Simulation summary

CaIn$_2$O$_4$ (Pnma, orthorhombic), temperature: 300, mass of: Ca, mass: 87.6 / Boltzmann equation in r²SCAN, with Ca's mass set to 87.6 / κ$_l$,avg (300 K, BTE, r2SCAN, mass of one element modified): 3.41 W m⁻¹ K⁻¹ / r2SCAN Boltzmann-transport lattice thermal conductivity κ$_l$ along the best-conducting direction at room temperature after mass substitution on one element: 5.58 W m⁻¹ K⁻¹ / lattice thermal conductivity along the least conductive direction at room temperature (BTE, r2SCAN, one element's atomic mass modified): 2.31 W m⁻¹ K⁻¹ / ratio of maximum to minimum directional lattice thermal conductivity at room temperature from the Boltzmann transport equation with r2SCAN and an altered atomic mass for one element: 2.42 / direction-averaged κ$_L$ at room temperature without isotope scattering (r2SCAN phonon BTE, modified atomic mass for one element): 3.43 W m⁻¹ K⁻¹ / average phonon linewidth-to-frequency ratio at room temperature from the r2SCAN Boltzmann transport equation with the mass of one element modified: 3.35 %
Ca$_2$CrNbO$_6$ (10-1) (P2$_1$/c, monoclinic) / r²SCAN+U / surface energy γ: 1.5 J m⁻²
ZrSnO$_4$ (Cmmm, orthorhombic) / MPB, on r²SCAN with the gap of HSE06 / minimum center-to-center spacing of two waveguides at a wavelength of 450 nm: 752 nm
FeCo$_5$Ga$_4$ (R-3m, rhombohedral) / DFT-r2SCAN / modulus of elasticity in shear: 96 GPa / Young's modulus (Y): 245 GPa
scheelite-type LaAsO$_4$ / r²SCANh / theoretical E$_g$: 6.1 eV
CaIr$_2$P$_2$ (P3$_2$21, trigonal) / DFT-r2SCAN / formation enthalpy: -1.0 eV atom⁻¹
ZrNbO$_4$F (P222$_1$, orthorhombic) / DFT-r2SCAN / density: 4.75 g cm⁻³ / decomposition energy (negative if stable): 37 meV atom⁻¹ / E$_{coh}$: 6.82 eV atom⁻¹
Hf2SnN MAX phase (P63/mmc) / Eliashberg theory (on r²SCAN's linear response, with PBEsol's spin-orbit correction) / r2SCAN electronic specific heat coefficient γ, including any spin-orbit correction: 5.12 mJ/(mol K²) / T$_c$ (anisotropic Eliashberg, r2SCAN, any SOC correction included): 1.6 K / electron-phonon coupling strength: 0.51 / isotropic Eliashberg T$_c$: 1.5 K / clean-limit London penetration depth (r2SCAN, with any spin-orbit correction): 44 nm / intrinsic coherence length ξ$_0$ (r²SCAN, SOC-corrected where applicable): 459 nm